Computed values

Calculations on Mg4Te3O (space group P-43m) with r²SCAN0 yield a calculated smallest direct gap of 2.144 eV.
Calculations on trigonal Ga2AlPN2 (space group P3m1, #156) with WC yield a density of states within about 0.2 eV of the Fermi energy of 0.069 states/eV per atom.
With MS1, we obtain for trigonal ordered MgS0.25Te0.75 (space group P3m1, #156) a ΔH_f of -1.07 eV per atom.
With PET-OMat-S (machine-learned potential), we obtain for InGa4As5 (space group R3m) a lowest zone-centre optic mode frequency (negative when imaginary) of 35.35 cm^-1.
With r2SCAN, we obtain for hexagonal TiSiC2 (space group P63mc, #186) (-3% (10-10) biaxial strain) a unit cell dimension c of 10.06 Å, a density of 3.692 g/cm^3, a ⟨d_NN⟩ of 1.887 Å, a shortest bond length from Si to its first coordination sphere of 1.846 Å, a maximum first-shell bond length around silicon of 1.951 Å and an ε_zz (z normal to the (10-10) plane) of 2.164 %.
In experiments on La0.75Y0.25 (alloy, dhcp, P63/mmc), the Debye temperature is 170 K. With PET-OMAD-S (machine-learned potential), we obtain for cubic La3Y (space group Pm-3m, #221) a v_t (polycrystal) of 0.951 km s⁻¹ and an elastic Debye temperature θ_D of 99.72 K.
Calculations on Ag2ZnSnS4 (space group Pc) with PET-OMAD-S+D3(BJ) (machine-learned potential) yield a mean atomic volume of 21.6 Å^3/atom.
With PBEsol, we obtain for trigonal SrLaAu2P2 (space group P-3m1, #164) (ε_[11-20] = -2.4%, uniaxial) a lowest zone-centre optic mode frequency (negative when imaginary) of 57.87 cm^-1.
Calculations on orthorhombic Cu2SnSiO6 (space group Pmm2, #25) (under +2.25% shear between [100] and [010]) with HSE06 (remark: not the ground state; without LO-TO splitting) yield an ω_max(Γ) of 1007 cm^-1.
Calculations on tetragonal MgNb2Si2 (space group P4/mbm, #127) with HSE06 yield a lowest zone-centre optic mode frequency (negative when imaginary) of 127.1 cm^-1.
With r2SCAN, we obtain for tetragonal LaSn2Sb (space group P4/mmm, #123) a ΔH_f of -0.60 eV per atom.
Calculations on tetragonal Zn2GeSiSb4 (space group I-4, #82) with MACE-MPA-0 (machine-learned potential) yield a second-order elastic constant C44 of 24.49 GPa, a maximum zone-centre vibrational frequency of the computational cell of 301.6 cm^-1, a VRH Poisson's ratio of 0.342, a speed of sound (longitudinal, polycrystalline) of 3.735 km s⁻¹, a v_t (polycrystal) of 1.830 km s⁻¹ and an elastic Debye temperature θ_D of 199.4 K.
With PBEsol, we obtain for rhombohedral BaCu2Al (space group R-3m, #166) a ΔH_f of -0.19 eV per atom.
Calculations on monoclinic CsK3Au2Bi2 (space group Pm, #6) with HSEsol yield a calculated band gap of 1.16 eV.
With r2SCAN, we obtain for BeZn2STe2 (space group P63mc) (-3% biaxial strain in the (11-20) plane) a mean atomic volume of 22.7 Å^3/atom.
Calculations on BTe (space group R3m) with DD-r²SCANH yield a calculated band gap of 2.12 eV.
Calculations on rhombohedral In3NO3 (space group R-3m, #166) with LDA (remark: doubtful: it includes the strain energy of another functional's geometry) yield a ΔH_f of -1.44 eV per atom.
With MGGAC, we obtain for tetragonal MgAg2SnS4 (space group P-42m, #111) an electron effective mass m* of 0.25 m_e.
Calculations on monoclinic Sr2GeO4 (space group P21/m, #11) (under 6 GPa) with r²SCANh yield a calculated band gap of 5.62 eV.
Calculations on Ca2FeO3 (space group Immm) with PBEsol+SOC (remark: not the ground state) yield a calculated band gap of 0.00 eV.
With PBEsol, we obtain for trigonal TiMoGeC3 (space group P3m1, #156) a ΔH_f of 0.27 eV per atom.
Calculations on monoclinic LaLuY2O6 (space group Pm, #6) with r2SCAN yield a static dielectric constant of 20.2.
With PBEsol, we obtain for RbIBrCl (space group R3m) a mean atomic volume of 34.7 Å^3/atom.
Calculations on rhombohedral Ca2AgZn3 (space group R-3m, #166) with r2SCAN yield a mean atomic volume of 20.1 Å^3/atom.